First-principles data

According to HSE06-D3(BJ)//r2SCAN+rVV10, the etch step *Hf + *NH2 + HCl(g) + H2O(g) → *Hf-Cl + H2O(g) + NH3(g) (HCl turning NH2 into NH3, with H2O as the proton's relay) on aminated monoclinic HfO2(001), with 3.8 bridging NH2 and 3.8 bridging OH per nm² (1.06 nm² cell) (remark: not checked against measurements; a barrierless path may exist; a lower path may exist; the barrier may be largely the molecule's release from another site; the surface is metastable, as it has a lower form) has an intrinsic activation energy (relative to the adsorbed reactant) of 0.44 eV, a relative energy of the transition state, with the separated reactants as zero of -0.68 eV and an ETS − E_products(ads) of 1.16 eV.

According to r2SCAN+rVV10, the etch step *WOF + *F → WOF2(g) (the W is an adatom, and takes F from the terrace) on W(110) + 3.5 F nm⁻² (terrace) (1.13 nm^2 surface supercell) (remark: not checked against measurements) has an energy barrier of 0.73 eV and an ETS − E_products(ads) of 0.18 eV.

According to rev-vdW-DF2//r2SCAN+rVV10, the reaction nPrCOOH → C4H7O2* + H* (by O-H scission, opening one of the surface's Si-O bonds; nPrCOOH = butanoic acid) on amorphous SiO2 surface with an OH density of 4.1 nm⁻² (simulation cell cross-section 1.45 nm²) (remark: r2SCAN+rVV10 missed its lab check on barriers; one patch of a glass that a learned potential made; the slab has a lower form) has an Ea from the adsorbed state of 1.33 eV and a transition-state level, with the zero of energy at the separated reactants of 0.08 eV.

According to r2SCAN+rVV10, the reaction NH3(g) → NH2* + H* (dissociative adsorption) at two bonded surface atoms (bare Si and bare Si) on otherwise H-saturated Si(110) (periodic surface cell, 1.25 nm²) (remark: this method missed its lab check on barriers) has an activation barrier from the adsorbed state of 1.02 eV, a ΔE‡ measured from the infinitely separated reactants of -0.55 eV and a barrier for the reverse reaction of 1.95 eV.

At the HSE06-D3(BJ)//r2SCAN+rVV10 level, the etch step (*Ge)(*GeH)2GeH + H2O(g) + H2O(g) → (*Ge)(*GeH)2Ge(OH) + H2(g) + H2O(g) (H2O replacing H, with a second H2O as the proton's relay) on H-terminated Ge(110) (one H per surface Ge atom) (supercell cross-section 1.36 nm²) (remark: r2SCAN+rVV10 missed its lab check on barriers) shows an energy barrier from the adsorbed reactants to the transition state of 1.80 eV, a transition-state energy minus the sum of the isolated reactant energies of 1.31 eV and a transition-state energy relative to the adsorbed products of 1.63 eV.

According to r2SCAN+rVV10, the etch step (*N)2(*NH)Si(NH2) + HF(g) → (*N)2SiF(NH2)···*NH2 (HF adding across the Si-N back bond (to *NH), with a neighbouring group of the surface as the proton's relay) on amorphous Si3N4 functionalized with NH2 (4.3/nm²) and NH (4.3/nm²) (at the Si that starts bonded to N at 1.71, N at 1.71, N at 1.81 and N at 1.85 Å, 1.16 nm² cell) (remark: this method missed its lab check on barriers; a higher saddle may lie on the way; its edge-sharing tetrahedra may be unusually reactive; one patch of a glass that a learned potential made; one site of one small amorphous model; the saddle covers only a later part of the step; the surface is metastable, as it has a lower form) has an activation energy barrier with the start of the path taken as zero of 1.55 eV and a transition-state energy minus the sum of the isolated reactant energies of 0.62 eV.

According to r2SCAN+rVV10, the reaction Cl(g) + H* → HCl(g) (abstraction by a radical) at a surface Ge atom next to Ge on Si(001)-(2×1)-H surface (periodic surface cell, 2.36 nm²) (remark: this method missed its lab check on barriers; no saddle was found) has an E_act, measured from the start of the reaction coordinate of 0.00 eV and an energetic span of the reaction path, desorption included (largest rise from any state to a later one) of 0.22 eV.

According to r2SCAN+rVV10, the etch step F2(g) → F (on a further Si) + F (on its neighbour Ge and the site's own Ge), with the surface's Ge-Ge (the named bond) parted (the first reaction of F2 near the Ge-Ge back bond of (*Ge)2(*SiH)GeH) on Si0.5Ge0.5(100)-(2×1) with one H per dimer atom (1.22 nm^2 surface supercell) (remark: this method missed its lab check on barriers; another bond may react more easily; no saddle was found; one random arrangement of the alloy) has a transition-state energy relative to the initial state of the path of 0.00 eV.